First-principles data

1. C1 Hf2 S1 (space group R3m, no. 160), N substitutional on S, 6.25% N: r2SCAN+D3(BJ)-ATM electronic DOS in a window of about ±0.4 eV centered on the Fermi energy 0.099 states/eV per atom
2. Ni1 Ti1 (space group Pnma, no. 62), Mo substitutional on Ti, 1 in 16: DFT-HSE06 electronic DOS in a window of about ±0.4 eV centered on the Fermi energy 0.534 states/eV per atom
3. ordered Sc2Se0.5Te2.5 (space group C2/m, no. 12): DFT-r2SCAN electronic DOS in a window of about ±0.4 eV centered on the Fermi energy 0.184 states/eV per atom
4. Ti5As2S (space group Pbam), P substituting for S, 1 in 4: DFT-r2SCAN electronic DOS in a window of about ±0.4 eV centered on the Fermi energy 0.671 states/eV per atom
5. Mo3Pd13 (space group Amm2), Ni substituting for Pd (site 1 of 7), 1 in 26: DFT-PBEsol electronic DOS in a window of about ±0.4 eV centered on the Fermi energy 0.925 states/eV per atom
6. Hf3 S4 Se4 Ta1 (space group Cm, no. 8), neutral Se antisite on the S site (site 2 of 4), 24-atom cell: rev-vdW-DF2 electronic DOS in a window of about ±0.4 eV centered on the Fermi energy 0.284 states/eV per atom
7. Al2 C5 Si2 Zr2 (space group R-3m, no. 166), neutral Al antisite on the Zr site, 33-atom cell: TASK electronic DOS in a window of about ±0.4 eV centered on the Fermi energy 0.088 states/eV per atom
8. Sr2Ca3Zn2 (space group P-1): DFT-PBEsol electronic DOS in a window of about ±0.4 eV centered on the Fermi energy 1.199 states/eV per atom
9. Ir1 Sn2 Zr6 (space group P-62m, no. 189), Bi substitutional on Sn, 1 in 6: r2SCAN+SOC electronic DOS in a window of about ±0.4 eV centered on the Fermi energy 0.904 states/eV per atom
10. Al6 Fe1 Zn2 (space group P31m, no. 157), Cd substitutional on Zn, 1 in 12: DFT-PBEsol electronic DOS in a window of about ±0.4 eV centered on the Fermi energy 0.435 states/eV per atom
11. Al3 Ga3 N5 P1 (space group Cm, no. 8), C substitutional on N (site 1 of 5), 1 in 15: DFT-PBEsol electronic DOS in a window of about ±0.4 eV centered on the Fermi energy 0.025 states/eV per atom
12. Cd3 In1 (space group P4/mmm, no. 123), Zn substitutional on In, under +0.8% of biaxial strain in the (001) plane, 25% Zn: MS-PBEl (remark: doubtful) electronic DOS in a window of about ±0.4 eV centered on the Fermi energy 0.315 states/eV per atom
13. Heusler FeCo2Ge (space group Fm-3m), Cu substituting for Fe, 1 in 8: r2SCAN+rVV10 electronic DOS in a window of about ±0.4 eV centered on the Fermi energy 0.280 states/eV per atom, spin polarisation in the vicinity of the Fermi level 22.89 %, total spin moment per cell 41.01 μB, maximum site-projected spin moment 3.075 μB
14. Al3 Cu1 La3 Si2 (space group P31m, no. 157), Ga substitutional on Si, 1 in 6: DFT-HSE06 electronic DOS in a window of about ±0.4 eV centered on the Fermi energy 0.370 states/eV per atom
15. Au1 In1 Ni4 (space group F-43m, no. 216), Hg substitutional on Au, 1 in 4: r2SCAN+SOC (remark: not the ground state; doubtful) electronic DOS in a window of about ±0.4 eV centered on the Fermi energy 1.014 states/eV per atom
16. Ba1 Co1 O6 Sr1 U1 (space group F-43m, no. 216): DFT-HSE06 (remark: doubtful) electronic DOS in a window of about ±0.4 eV centered on the Fermi energy 0.356 states/eV per atom, spin polarisation in the vicinity of the Fermi level -100 %
17. ordered Sr0.25Ca0.75Mg0.25Zn0.75 (space group Fmmm, no. 69): DFT-PBEsol electronic DOS in a window of about ±0.4 eV centered on the Fermi energy 0.758 states/eV per atom, mixing energy relative to Sr4MgZn3 and Ca4MgZn3 in the I4/mmm structure 9.590 meV per atom
18. Al2 Nb2 Ti3 (space group R-3m, no. 166), neutral Nb-site vacancy, 28-atom cell: DFT-r2SCAN electronic DOS in a window of about ±0.4 eV centered on the Fermi energy 0.951 states/eV per atom
19. ordered Sr0.5Ca0.5IrSi (space group P4mm, no. 99): DFT (LDA) electronic DOS in a window of about ±0.4 eV centered on the Fermi energy 0.471 states/eV per atom
20. N7 Nb2 Ta2 Ti3 (space group Cm, no. 8), neutral N-site vacancy (next to 3 Nb, 2 Ta and 1 Ti), 42-atom cell: DFT-PBEsol electronic DOS in a window of about ±0.4 eV centered on the Fermi energy 0.502 states/eV per atom
21. Au2 Ni1 Sn4 (space group C2/m, no. 12): DFT-r2SCAN electronic DOS in a window of about ±0.4 eV centered on the Fermi energy 0.413 states/eV per atom
22. C5 Hf1 Nb2 Ti2 (space group R3m, no. 160), neutral Nb antisite on the Ti site (site 2 of 2), 40-atom cell: DFT-HSE06 electronic DOS in a window of about ±0.4 eV centered on the Fermi energy 0.216 states/eV per atom
23. Mg4 Ni1 Rh3 (space group R-3m, no. 166), Zn substitutional on Mg (next to 3 Ni and 5 Rh), 1 in 16: AM05 electronic DOS in a window of about ±0.4 eV centered on the Fermi energy 0.643 states/eV per atom
24. Ti3MoGa2 (space group P4/mmm), Al substituting for Ga, 1 in 8: DFT-HSE06 electronic DOS in a window of about ±0.4 eV centered on the Fermi energy 0.406 states/eV per atom